Calculations on an O atom (neighbours Ga at 1.82 Å (which has 4 O), Ga at 1.87 Å (4 O), In at 2.14 Å (5 O)) in amorphous oxide of In and Ga in the atomic ratio 1:2 (defect-free quenched configuration #7, spectral broadening 1 eV, measured ZnO peak used as the energy calibration standard) with r2SCAN with a full core hole (remark: not checked against measurements; a learned potential made the glass) yield a cross section at the 1st of 4 maxima in the O K-edge NEXAFS spectrum of 0.97 Mb, a X-ray absorption cross-section σ at the 2nd of 4 O K-edge peaks of 1.08 Mb, an O K-edge absorption cross section at the 3rd of 4 peaks of 0.95 Mb and an O K-edge NEXAFS peak height (absolute cross section, 4th of 4 peaks) of 0.63 Mb. Calculations on Al3Ir in #194 (Na3As prototype, [2-1-10] tensile loading, all other stresses zero) with r²SCAN (remark: past the first instability in r2SCAN) yield a lateral strain in the [0001] direction at 20% elongation of -1.6 %, a lateral strain in the [0001] direction at 22.5% elongation of -2.0 %, a lateral strain in the [0001] direction at 25% elongation of -2.4 % and a lateral strain in the [0001] direction at 27.5% elongation of -2.7 %.